We ran PET-OMAD-S (machine-learned potential) on B4CO4 [I-4] and found that its elastic constant C44 is 280.3 GPa, its Poisson's ratio (Hill average) is 0.160, its longitudinal speed of sound in a polycrystal is 12.72 km/s, its transverse speed of sound in a polycrystal is 8.099 km/s and its elastic Debye temperature is 1409 K.